Calculated properties

| formula | symmetry | method | remark | formation energy from the elements [eV atom⁻¹] |
|---|---|---|---|---|
| ZrNbCN | Pmma, orthorhombic | r2SCAN-L | doubtful: it includes the strain energy of another functional's geometry | -1.2 |